* NiPtCl6 [P-31c]: hybrid DFT (HSE06) magnitude of the largest Ni magnetic moment within atomic spheres 1.69 μ_B
* YMgTiS4 [Imma]: hybrid DFT (HSE06) magnitude of the largest Ti magnetic moment within atomic spheres 0.81 μ_B
* Rh3Sb [I4/mmm]: hybrid DFT (HSE06) magnitude of the largest Rh magnetic moment within atomic spheres 0.98 μ_B
* PbCdMn2F8 [Cmmm]: hybrid DFT (HSE06) magnitude of the largest Mn magnetic moment within atomic spheres 4.25 μ_B